DFT results

At the transition-state theory on rev-vdW-DF2//r2SCAN+rVV10 level, C6H6 adsorbed on methyl-functionalized amorphous SiO2 (model of SiOCH) with 2.8 Si-CH3/nm² and 1.4 OH/nm² (1.45 nm² cell) (remark: not checked against measurements; one patch of a glass that a learned potential made; the slab may have a lower form) shows a Arrhenius activation energy of molecular desorption (250 °C) of 0.42 eV, a log10 of the rate constant of molecular desorption in s⁻¹ (150 °C) of 10.0, a log10 of the rate constant of molecular desorption in s⁻¹ (250 °C) of 11.0, a log10 of the rate constant of molecular desorption in s⁻¹ (350 °C) of 11.6 and a log10 of the rate constant of molecular desorption in s⁻¹ (450 °C) of 12.1.
According to transition-state theory on rev-vdW-DF2//r2SCAN+rVV10, bis(cyclopentadienyl)ruthenium adsorbed on a full inhibitor layer of butylphosphonic acid (bound by BuPO3H2 → PC4H10O3* + ½ H2; 5.6 per nm²), less one molecule per cell, on bare TiN(100) slab (1.78 nm² cell) (remark: not checked against measurements; with estimated vibrations) has a Arrhenius activation energy of molecular desorption (250 °C) of 0.43 eV, a log10 of the rate constant of molecular desorption in s⁻¹ (150 °C) of 11.1, a log10 of the rate constant of molecular desorption in s⁻¹ (250 °C) of 12.1 and a log10 of the rate constant of molecular desorption in s⁻¹ (350 °C) of 12.8.
According to transition-state theory on ωB97M-V//r2SCAN+rVV10, dicarbonyl(methylcyclopentadienyl)(nitrosyl)molybdenum adsorbed on a full inhibitor layer of aniline (bound by aniline + OH* → C6H6N* + H2O; 4.5 per nm²), less one molecule per cell, on amorphous Al2O3 surface bearing 7.2 OH groups per nm² (1.11 nm² cell) (remark: not checked against measurements; one patch of a glass that a learned potential made; the slab has a lower form; with estimated vibrations) has a Arrhenius activation energy of molecular desorption (250 °C) of 0.60 eV, a log10 of the rate constant of molecular desorption in s⁻¹ (150 °C) of 10.7, a log10 of the rate constant of molecular desorption in s⁻¹ (250 °C) of 12.1 and a log10 of the rate constant of molecular desorption in s⁻¹ (350 °C) of 13.0.
At the transition-state theory on optB88-vdW//r2SCAN+rVV10 level, WCl5 adsorbed on a full inhibitor layer of bis(dimethylamino)dimethylsilane (bound by SiMe2(NMe2)2 → SiC4H12N* + C2H6N*; 1.3 per nm²) on bare W(110) (1.48 nm² cell) (remark: not checked against measurements; it binds more strongly between the inhibitors; the adsorbed precursor is ionized, so this holds only at about one per cell; with estimated vibrations) shows a Arrhenius activation energy of molecular desorption (400 °C) of 1.25 eV, a log10 of the rate constant of molecular desorption in s⁻¹ (250 °C) of 4.9, a log10 of the rate constant of molecular desorption in s⁻¹ (400 °C) of 7.6 and a log10 of the rate constant of molecular desorption in s⁻¹ (550 °C) of 9.3.
According to transition-state theory on HSE06-D3(BJ)//r2SCAN+rVV10, H2O adsorbed on a full inhibitor layer of (dimethylamino)trimethylsilane (bound by SiMe3(NMe2) + H* → SiC3H9* + C2H7N; 2.5 per nm²) on amorphous HfO2 with 6.7 OH per nm² (1.19 nm² cell) (remark: r2SCAN+rVV10 missed its lab check on layers' densities and losses; one patch of a glass that a learned potential made) has a Arrhenius activation energy of molecular desorption (250 °C) of 0.77 eV, a log10 of the rate constant of molecular desorption in s⁻¹ (150 °C) of 7.3, a log10 of the rate constant of molecular desorption in s⁻¹ (250 °C) of 9.1, a log10 of the rate constant of molecular desorption in s⁻¹ (350 °C) of 10.3 and a log10 of the rate constant of molecular desorption in s⁻¹ (450 °C) of 11.1.
At the transition-state theory on optB88-vdW//r2SCAN+rVV10 level, tetrakis(dimethylamido)hafnium adsorbed on a full inhibitor layer of acetic acid (bound by AcOH + NH2* → C2H3O2* + NH3; 4.3 per nm²) on amorphous Si3N4 surface with 4.3 NH2 nm⁻² and 4.3 NH nm⁻² (1.16 nm² cell) (remark: not checked against measurements; one patch of a glass that a learned potential made; the slab has a lower form; with estimated vibrations) shows a Arrhenius activation energy of molecular desorption (250 °C) of 0.98 eV, a log10 of the rate constant of molecular desorption in s⁻¹ (150 °C) of 7.4, a log10 of the rate constant of molecular desorption in s⁻¹ (250 °C) of 9.6 and a log10 of the rate constant of molecular desorption in s⁻¹ (350 °C) of 11.2.
According to transition-state theory on r2SCAN+rVV10, ethanethiol adsorbed on bare Ru(0001) slab (1.01 nm² cell) has a Arrhenius activation energy of molecular desorption (250 °C) of 1.85 eV, a log10 of the prefactor of molecular desorption in s⁻¹ (250 °C) of 17.4, a log10 of the rate constant of molecular desorption in s⁻¹ (150 °C) of -4.7, a log10 of the rate constant of molecular desorption in s⁻¹ (250 °C) of -0.4, a log10 of the rate constant of molecular desorption in s⁻¹ (350 °C) of 2.4 and a log10 of the rate constant of molecular desorption in s⁻¹ (450 °C) of 4.4.